Q: What does RPA+ on HSE06's orbitals give for a neutral Cl vacancy (VCl) in potassium chloride (q = 0, unpaired electrons: 1) (remark: this method missed its lab check)?
A: The energy of formation taking half the total energy of an isolated Cl2 molecule as the reference is 4.98 eV.

Task: estimate the DFT (r2SCAN) result for a neutral Br vacancy (VBr) in rocksalt sodium bromide (q = 0, unpaired electrons: 1) (remark: this method missed its lab check).
Answer: energy of formation taking half the total energy of an isolated Br2 molecule as the reference 4.55 eV

Task: estimate the hybrid DFT (HSE06) result for the fluorine Frenkel pair in fluorite-type barium fluoride.
Answer: ΔEf in the infinite-separation limit with full formal charges 1.85 eV

Task: estimate the DFT (r2SCAN) result for a neutral Br vacancy (VBr) in CsCl-type cesium bromide (q = 0, unpaired electrons: 1) (remark: this method missed its lab check).
Answer: energy of formation taking half the total energy of an isolated Br2 molecule as the reference 4.55 eV

Q: What does hybrid DFT (HSE06) give for a neutral F vacancy in NaF (rock-salt, charge 0, unpaired electrons: 1) (remark: not checked against measurements)?
A: The energy of formation taking half the total energy of an isolated F2 molecule as the reference is 6.74 eV.

Task: estimate the RPA+ on r2SCAN's orbitals result for a neutral O vacancy (VO) in fluorite-type thorium dioxide (q = 0) (remark: this method missed its lab check).
Answer: energy of formation taking half the total energy of an isolated O2 molecule as the reference 7.21 eV

Q: What does DFT (r2SCAN) give for a neutral Cl vacancy in RbCl (rock-salt, charge 0, unpaired electrons: 1) (remark: this method missed its lab check)?
A: The energy of formation taking half the total energy of an isolated Cl2 molecule as the reference is 4.78 eV.

Task: estimate the RPA+ on HSE06's orbitals result for a neutral Br vacancy in LiBr (rock-salt, charge 0, unpaired electrons: 1) (remark: this method missed its lab check).
Answer: energy of formation taking half the total energy of an isolated Br2 molecule as the reference 4.74 eV

Q: What does RPA+ on r2SCAN's orbitals give for a Schottky pair in KBr (rock-salt)?
A: The ΔEf in the infinite-separation limit with full formal charges is 2.36 eV.

Q: What does DFT (r2SCAN) give for a neutral O vacancy in ZrSiO4 (zircon-type, charge 0) (remark: this method missed its lab check)?
A: The energy of formation taking half the total energy of an isolated O2 molecule as the reference is 6.08 eV.

Task: estimate the CCSD(T) embedded in RPA+ result for a neutral F vacancy (VF) (on the site with bonds of Y 2.29, Y 2.30, Y 2.30 Å) in orthorhombic yttrium fluoride (q = 0, unpaired electrons: 1) (remark: not checked against measurements).
Answer: energy of formation taking half the total energy of an isolated F2 molecule as the reference 7.22 eV

Q: What does DFT (r2SCAN) give for a Schottky pair in rocksalt strontium telluride (remark: not checked against measurements)?
A: The ΔEf in the infinite-separation limit with full formal charges is 4.80 eV.

Task: estimate the CCSD(T) embedded in RPA+ result for a neutral O vacancy (VO) in calcium oxide (q = 0) (remark: this method missed its lab check).
Answer: energy of formation taking half the total energy of an isolated O2 molecule as the reference 7.44 eV

Task: estimate the DFT (r2SCAN) result for a Schottky pair in rocksalt barium oxide (remark: not checked against measurements).
Answer: ΔEf in the infinite-separation limit with full formal charges 2.98 eV

Task: estimate the hybrid DFT (HSE06) result for a neutral Cl vacancy (VCl) in fluorite-type strontium chloride (q = 0, unpaired electrons: 1) (remark: this method missed its lab check).
Answer: energy of formation taking half the total energy of an isolated Cl2 molecule as the reference 4.61 eV